* monoclinic zirconia (space group P21/c, #14), niobium–hydrogen complex (Nb_Zr–H_i), charge +1, spin 1/2, about C1 symmetry, nucleus: Zr with 7 O at 2.05 to 2.28 Å, 3.43 Å from the atom with the most spin: r2SCAN on HSE06 geometries (remark: hardly checked against measurements for such a metal; the isotropic part is numerically unsure by about 3 MHz; the isotropic part lacks core polarization; in a test radical the isotropic part was over 25% off the all-electron value) isotropic ⁹¹Zr hyperfine coupling a -3.98 MHz